Calculated properties

Within r2SCAN, substitutional Sn on an Zn site near the amorphous Al2O3/amorphous InGaZn4O7 interface (1.4 Å into the amorphous InGaZn4O7 from interface 2, at a site bonded to 4 O, Fermi level at the VBM of amorphous InGaZn4O7, against grey Sn and hcp Zn) (remark: one site in one model; includes a wider rearrangement of the stack; not converged with the cell's size; not checked against measurements) is found to have a defect formation energy in charge state +2 of -1.31 eV.
Within HISS, V_Si near the interface in SiO2/4H-SiC model 3, with SiO2 on both polar faces (0.6 Å into the 4H-SiC from interface 1, the Si face, (0001), of 4H-SiC against SiO2, at a site bonded to 3 C + 1 O, Fermi level at the VBM of 4H-SiC, against Si) (remark: one site in one model; the defect moves or rebonds away from this site; includes a wider rearrangement of the stack; its rebonding leaves an atom further out short of a bond; not checked against measurements) is found to have a defect formation energy in charge state +2 of 3.89 eV.
Within r2SCAN+rVV10//rev-vdW-DF2, OC(O)CC(O)O on Pt(111) (remark: the same calculation in rev-vdW-DF2 missed its lab check) is found to have a formation energy referenced to gas-phase H2O, CH4 and H2 of 7.12 eV.
Within HSE06, hydrogen interstitial (H_i) in amorphous In-Nb oxide with In:Nb = 5:1 (mean over 6 sites with 3 In around the hydroxyl's O, Fermi level at the conduction band minimum, against ½H2) (remark: a learned potential made the glass; not checked against measurements; single trapped electrons weren't searched, and may be lower in hybrids) is found to have a formation energy in charge state +1 of -0.72 eV.
an N vacancy near the interface of Al2SiO5 on GaN(0001) (3.5 Å into the GaN from interface 2, the N face, (000-1), of GaN against Al2SiO5, at a site bonded to 4 Ga, Fermi level at the VBM of GaN, against N2 molecules) was studied in HSE06 (remark: one site in one model; not checked against measurements), where its defect formation energy in charge state +1 equals 0.51 eV, its defect formation energy in charge state 0 equals 3.92 eV and its defect formation energy in charge state -1 equals 7.03 eV.
Within rev-vdW-DF2, CH2(ads) on TaSi2(10-12) (Si-term., 7.9 CH3/nm² preadsorbed) (surface cell area 1.53 nm²) (remark: this method missed its lab check on clean surfaces; the surface itself rearranges; an adsorbed state may be short-lived; the layer has a lower arrangement that the search missed) is found to have a ΔE_form (ref. CH4(g) and H2(g)) of 0.73 eV and a weakening of adsorption relative to the clean surface (positive if weaker) of 0.20 eV.
Within r2SCAN+rVV10//rev-vdW-DF2, Hf(MeCp)(CH3) adsorbed on Hf/N-terminated HfN(100) (remark: the same calculation in rev-vdW-DF2 missed its lab check) is found to have a formation energy (reference species: Hf(s), CH4(g), H2(g)) of 5.24 eV.
F_i in a-In2O3 (site where it relaxes to a fluoride ion in the -1 charge state, d(F–In) = 2.17, 2.19, 2.59 Å, EF = EC, μ_F = ½E(F2)) was studied in HISS (remark: a learned potential made the glass; not checked against measurements; one site in one model), where its formation energy in charge state -1 equals -3.18 eV.
Within HISS, interstitial O in amorphous Ga-Zn oxide (Ga:Zn = 1:2) (at a site where it rests at charge 0 as a peroxide ion, with O bonded to Ga at 1.97 Å, Zn at 2.29 Å, and O bonded to Zn at 2.05 Å, Ga at 2.11 Å, Zn at 2.21 Å, Fermi level at the conduction band minimum, against ½O2) (remark: a learned potential made the glass; not checked against measurements, and a related check on crystals missed; a single hole may be bound too weakly; one site in one model) is found to have a formation energy in charge state -1 of -0.48 eV.
Within RPBE//rev-vdW-DF2, OH adsorbed on Mo(321) with an I precoverage of 5.4 nm⁻² (surface cell area 1.11 nm²) (remark: the same calculation in rev-vdW-DF2 missed its lab check on clean surfaces) is found to have a ΔE_form (ref. H2O(g) and H2(g)) of -0.58 eV and a weakening of adsorption relative to the clean surface (positive if weaker) of 0.87 eV.
chlorine interstitial (Cl_i) in amorphous In-Zn oxide with In:Zn = 2:1 (where at net charge -1 it sits as a chloride ion forming a 2.40 Å Cl–Zn bond plus 2.62 Å and 2.68 Å Cl–In bonds, electron chemical potential at the CBM, referred to (1/2)Cl2) was studied in HSE06 (remark: a learned potential made the glass; not checked against measurements; one site in one model; includes a lasting rearrangement of the glass), where its formation energy in charge state -1 equals -0.34 eV.
CH2 on Ru(0001) with 1.9 chd nm⁻² preadsorbed (1.59 nm² cell, chd: 1,3-cyclohexadiene) was studied in r2SCAN+rVV10//rev-vdW-DF2 (remark: the same calculation in rev-vdW-DF2 missed its lab check on clean surfaces), where its ΔE_form (ref. CH4(g) and H2(g)) equals 0.51 eV.
substitutional N on the O site near the interface of SiO2 on the polar faces of GaN (6.0 Å into the amorphous SiO2 from interface 2, the N face, (000-1), of GaN against SiO2, at a site bonded to 2 Si, Fermi level at the VBM of GaN, against N2 molecules and O2 molecules) was studied in HSE06 (remark: one site in one model; a lower electronic state wasn't relaxed; includes a wider rearrangement of the stack; not converged with the cell's size; not checked against measurements), where its defect formation energy in charge state +3 equals 1.80 eV.
Within HISS, interstitial O in amorphous InGaZnO4 of low density (4.75 g/cm³) (at a site where it rests at charge 0 as a peroxide ion, with O bonded to Ga at 1.91 Å, Zn at 2.03 Å, and O bonded to Ga at 1.89 Å, Zn at 2.20 Å, Fermi level at the conduction band minimum, against ½O2) (remark: a learned potential made the glass; not checked against measurements, and a related check on crystals missed; one site in one model; a lower form exists) is found to have a formation energy in charge state 0 of 0.91 eV.
Mo/N-terminated β-Mo2N(001) with adsorbed Mo(NH3)(PF3)4 was studied in RPBE//rev-vdW-DF2 (remark: the same calculation in rev-vdW-DF2 missed its lab check; some starts fell apart, so it may be short-lived), where its formation energy E_f with respect to solid molybdenum and gaseous HF, PH3, NH3 and H2 equals -5.15 eV.
an O vacancy near the interface of Hf0.5Zr0.5O2/SiO2 on Si(001) (4.6 Å into the amorphous Hf0.5Zr0.5O2 from interface 2, the first interface of SiO2 with Hf0.5Zr0.5O2, at a site bonded to 2 Hf + 1 Zr, Fermi level at the VBM of Si, against O2 molecules) was studied in HISS (remark: one site in one model; not converged with the cell's size; not checked against measurements), where its defect formation energy in charge state +1 equals 4.84 eV.
Within HISS, a missing Si atom close to the Si3N4/Si(111) heterointerface (in Si, 7.0 Å from interface 1, site coordinated by 4 Si, EF at the Si VBM, chemical potential referenced to Si) (remark: one site in one model; not checked against measurements) is found to have a defect formation energy in charge state +2 of 4.27 eV, a defect formation energy in charge state +1 of 4.36 eV, a defect formation energy in charge state 0 of 4.58 eV and a defect formation energy in charge state -1 of 5.60 eV.
Within optB88-vdW//rev-vdW-DF2, cyclo[CH(SiI)CHCHCHCH] species on mixed Ni/Si-terminated NiSi(010) (indexed in the b < a < c cell) (remark: the same calculation in rev-vdW-DF2 missed its lab check) is found to have an energy of formation from HI(g), SiH4(g), CH4(g) and H2(g) of 2.63 eV.
Within HSE06, a near-interface hydrogen interstitial in HfO2/SiO2/strained Si0.5Ge0.5(001) (lattice-matched in plane to Si) (0.6 Å into the amorphous SiO2 from interface 1, the upper (001) face of Si0.5Ge0.5 against SiO2, bonded to 1 Ge + 1 Si at charge +1, bonded to 1 Si at charge -1, Fermi level at the VBM of Si0.5Ge0.5, against H2 molecules) (remark: one site in one model; its depth differs with its charge; not checked against measurements) is found to have a defect formation energy in charge state +1 of 0.92 eV.
Within RPBE//rev-vdW-DF2, SiH3SiH2 adsorbed on Ir(111) with an Cl precoverage of 7.8 nm⁻² (surface cell area 1.03 nm²) (remark: the same calculation in rev-vdW-DF2 missed its lab check on clean surfaces; a bond is so stretched that an adsorbate may be little more than its pieces; the search may have missed a lower arrangement of the layer) is found to have a ΔE_form (ref. SiH4(g) and H2(g)) of -0.52 eV.
an adsorbed oxygen atom on HfSi(210) with Si termination (unit cell with b < c < a) was studied in optB88-vdW//rev-vdW-DF2 (remark: the same calculation in rev-vdW-DF2 missed its lab check), where its ΔE_form (ref. H2O(g) and H2(g)) equals -1.88 eV.
interstitial Si near the interface of SiO2 on Si(001) (model 3) (1.0 Å into the amorphous SiO2 from interface 1, bonded to 3 O at charge +2, bonded to 1 H + 3 Si at charge 0, Fermi level at the VBM of Si, against Si) was studied in r2SCAN (remark: one site in one model; not checked against measurements), where its defect formation energy in charge state +2 equals 3.05 eV.
atomic H on mixed-terminated (Al/Ni) NiAl(110) precovered with 4.9 Al(CH3) species per nm² (surface cell area 1.64 nm²) was studied in r2SCAN+rVV10//rev-vdW-DF2 (remark: the same calculation in rev-vdW-DF2 missed its lab check on clean surfaces), where its formation energy relative to H2(g) equals -0.32 eV.
Within optB88-vdW//rev-vdW-DF2, atomic C adsorbed on Al-terminated RuAl(100) precovered with 11.2 CO per nm² (1.07 nm² cell) (remark: the same calculation in rev-vdW-DF2 missed its lab check on clean surfaces; an adsorbed state may be short-lived) is found to have a ΔE_form (ref. CH4(g) and H2(g)) of 3.21 eV and a weakening of adsorption relative to the clean surface (positive if weaker) of 0.74 eV.